Computed values

At the r2SCAN+rVV10 level, the reaction O-H* + AlMe3 → O-AlMe2* + CH4 (first ligand exchange) on tetragonal α-cristobalite SiO2(101), 2.4 OSiMe3 nm⁻² plus 2.4 OH nm⁻² (1.63 nm² cell) (remark: this method missed its lab check on barriers; includes a rearrangement after desorption) shows an overall barrier (largest rise from any state to a later one, desorption included) of 0.49 eV. At the rev-vdW-DF2 level, an isolated Bi adatom on monolayer-CH3-covered Si(111), one CH3 bonded to each top Si atom (unreacted with the surface) (remark: the same calculation in r2SCAN+rVV10 missed its lab check) shows a binding energy against the free atom (positive if bound) of 0.16 eV.